Simulation summary

Compound; Symmetry; Functional; Remark; Enthalpy of mixing ΔH_mix from the P213 end members CoSbS and CoAsS [meV/atom]
rhombohedral As₃Co₄S₄Sb; R3; PBE; doubtful: it includes the strain energy of another functional's geometry; 18.86